Simulation summary

r2SCAN meta-GGA predicts that K₃NpF₈ in I4/mmm, tetragonal (remark: the magnetic order is undecided) has a largest atomic magnetic moment of 1.79 μB, a magnetization of 0.11 T and an E(lowest non-FM order) − E(FM) of 0.0 meV per magnetic atom.
r2SCAN+rVV10 predicts that Rb₃Cr₂H₉ in R3m, rhombohedral has a largest atomic magnetic moment of 2.05 μB, a magnetization of 0.00 T and an E(lowest non-FM order) − E(FM) of -171 meV per magnetic atom.
r2SCAN+U predicts that Cr₂B₂O₅ in P-1, triclinic has a largest atomic magnetic moment of 3.13 μB, a magnetization of 0.00 T and an E(lowest non-FM order) − E(FM) of -20.2 meV per magnetic atom.
r2SCAN meta-GGA gives Co₂Ge₃S₈ in I-4, tetragonal a largest atomic magnetic moment of 2.22 μB, a magnetization of 0.00 T and an E(lowest non-FM order) − E(FM) of -122 meV per magnetic atom.
DFT (PBE) predicts that AgCrTeO₆ in P312, trigonal has a largest atomic magnetic moment of 1.04 μB, a magnetization of 0.10 T, an absolute DOS spin polarization at E_F of 97 % and an E(lowest non-FM order) − E(FM) of 10 meV per magnetic atom.
r2SCAN+U predicts that Ni7O8 in P-1 has a largest atomic magnetic moment of 1.65 μB, a magnetization of 0.00 T and an E(lowest non-FM order) − E(FM) of -69 meV per magnetic atom.
r2SCAN meta-GGA predicts that Li₄CuTeO₆ in C2/m, monoclinic has a largest atomic magnetic moment of 0.65 μB, a magnetization of 0.00 T and an E(lowest non-FM order) − E(FM) of -20 meV per magnetic atom.
r2SCAN meta-GGA gives Ni₈MnS₈ in Fm-3m, cubic a largest atomic magnetic moment of 3.83 μB, a magnetization of 0.03 T, an absolute DOS spin polarization at E_F of 25 % and an E(lowest non-FM order) − E(FM) of 35.6 meV per magnetic atom.
r2SCAN+rVV10 predicts that Rb2FeAuCl6 in I4/mmm has a largest atomic magnetic moment of 3.82 μB, a magnetization of 0.00 T and an E(lowest non-FM order) − E(FM) of -142 meV per magnetic atom.
r2SCAN+rVV10 predicts that UNBr in Cmme, orthorhombic (remark: the magnetic order is undecided) has a largest atomic magnetic moment of 1.64 μB, a magnetization of 0.37 T, an absolute DOS spin polarization at E_F of 100 % and an E(lowest non-FM order) − E(FM) of 0.0 meV per magnetic atom.
r2SCAN+U gives Li₃Fe₅Mo₂O₁₀ in P-1, triclinic a largest atomic magnetic moment of 3.94 μB, a magnetization of 0.00 T and an E(lowest non-FM order) − E(FM) of -78 meV per magnetic atom.
DFT (PBE) predicts that Gd₂MoO₅ in C2/m, monoclinic has a largest atomic magnetic moment of 6.80 μB, a magnetization of 0.00 T and an absolute DOS spin polarization at E_F of 0.0 %.
r2SCAN+rVV10 predicts that Fe₂ZrBr₁₀ in C2/m, monoclinic has a largest atomic magnetic moment of 3.91 μB, a magnetization of 0.00 T and an E(lowest non-FM order) − E(FM) of -8 meV per magnetic atom.
r2SCAN meta-GGA gives MnFe₂Co₃ in P-62m, hexagonal a largest atomic magnetic moment of 3.65 μB, a magnetization of 0.97 T, an absolute DOS spin polarization at E_F of 36 % and an E(lowest non-FM order) − E(FM) of -27 meV per magnetic atom.
r2SCAN meta-GGA gives Ti2Ta2VC5 in I4/mmm a largest atomic magnetic moment of 0.68 μB, a magnetization of 0.00 T, an absolute DOS spin polarization at E_F of 0.0 % and an E(lowest non-FM order) − E(FM) of -1 meV per magnetic atom.
r2SCAN+U+rVV10 predicts that MnTi₂Cl₆ in C2/m, monoclinic has a largest atomic magnetic moment of 4.48 μB, a magnetization of 0.00 T and an E(lowest non-FM order) − E(FM) of -23 meV per magnetic atom.
r2SCAN+rVV10 gives inverse spinel NiIn₂S₄ in Imma, orthorhombic a largest atomic magnetic moment of 1.42 μB, a magnetization of 0.00 T and an E(lowest non-FM order) − E(FM) of -37 meV per magnetic atom.
r2SCAN meta-GGA gives Fe₃Pd in P4/mmm, tetragonal a largest atomic magnetic moment of 3.15 μB, a magnetization of 2.07 T, an absolute DOS spin polarization at E_F of 53 % and an E(lowest non-FM order) − E(FM) of 139 meV per magnetic atom.
r2SCAN+rVV10 predicts that FeSc₂CrN₄ in C2, monoclinic has a largest atomic magnetic moment of 3.59 μB, a magnetization of 0.00 T and an E(lowest non-FM order) − E(FM) of -105 meV per magnetic atom.
r2SCAN meta-GGA gives Ba5Fe11O20(BO3) in P1 a largest atomic magnetic moment of 3.82 μB, a magnetization of 0.10 T and an E(lowest non-FM order) − E(FM) of -422 meV per magnetic atom.
r2SCAN meta-GGA gives Li₂Mn₂O₃ in I-4m2, tetragonal a largest atomic magnetic moment of 3.86 μB, a magnetization of 0.00 T and an E(lowest non-FM order) − E(FM) of -248 meV per magnetic atom.
r2SCAN meta-GGA predicts that Ti₃Cr₃BP₂ in P-62m, hexagonal has a largest atomic magnetic moment of 1.34 μB, a magnetization of 0.34 T, an absolute DOS spin polarization at E_F of 71 % and an E(lowest non-FM order) − E(FM) of 43 meV per magnetic atom.
r2SCAN+rVV10 gives RbMo₂Br₄Cl₃ in C2, monoclinic a largest atomic magnetic moment of 1.75 μB and a magnetization of 0.00 T.
r2SCAN meta-GGA predicts that CuFe₂TaO₆ in R3, rhombohedral has a largest atomic magnetic moment of 3.79 μB, a magnetization of 0.00 T and an E(lowest non-FM order) − E(FM) of -16.1 meV per magnetic atom.
r2SCAN+U+rVV10 gives KLaCo2O5 in P4/mmm a largest atomic magnetic moment of 2.70 μB, a magnetization of 0.00 T and an E(lowest non-FM order) − E(FM) of -353.6 meV per magnetic atom.
r2SCAN+rVV10 gives CrV₃O₄ in Fmm2, orthorhombic (remark: the magnetic order is undecided) a largest atomic magnetic moment of 2.98 μB, a magnetization of 0.00 T and an E(lowest non-FM order) − E(FM) of -381 meV per magnetic atom.
r2SCAN meta-GGA gives LaCu₃Mn₄O₁₂ in P1, triclinic a largest atomic magnetic moment of 2.54 μB, a magnetization of 0.54 T and an E(lowest non-FM order) − E(FM) of 7 meV per magnetic atom.
DFT (PBE) predicts that PbMnTeO₆ in P312, trigonal has a largest atomic magnetic moment of 2.38 μB, a magnetization of 0.00 T and an E(lowest non-FM order) − E(FM) of -12 meV per magnetic atom.
r2SCAN meta-GGA gives Na₂AgF₄ in P2₁/c, monoclinic (remark: the magnetic order is undecided) a largest atomic magnetic moment of 0.57 μB, a magnetization of 0.11 T and an E(lowest non-FM order) − E(FM) of 0.1 meV per magnetic atom.
r2SCAN+U gives Li₄Ni₃F₁₂ in R-3, rhombohedral (remark: the magnetic order is undecided) a largest atomic magnetic moment of 1.74 μB, a magnetization of 0.25 T and an E(lowest non-FM order) − E(FM) of 0.0 meV per magnetic atom.
r2SCAN+U predicts that ScMoO2(OH)2 in Fdd2 has a largest atomic magnetic moment of 1.75 μB, a magnetization of 0.00 T and an E(lowest non-FM order) − E(FM) of -4 meV per magnetic atom.
r2SCAN meta-GGA predicts that Gd2ThO2N2 in R-3m has a largest atomic magnetic moment of 6.84 μB, a magnetization of 0.00 T and an E(lowest non-FM order) − E(FM) of -4 meV per magnetic atom.